According to HSE06 hybrid DFT, Ga on Mg's site next to N on O's site in MgO (Fm-3m) (charge +1, spin 1/2, about C2v symmetry, nucleus: Mg with 5 O at 2.08 to 2.11 Å and 1 N at 2.22 Å, 2.22 Å from the atom with the most spin) (remark: the isotropic part lacks core polarization) has a smallest-magnitude principal value of the ²⁵Mg hyperfine tensor of 1.67 MHz, an intermediate-magnitude principal value of the ²⁵Mg hyperfine tensor of 2.21 MHz and a largest-magnitude principal value of the ²⁵Mg hyperfine tensor of 2.27 MHz.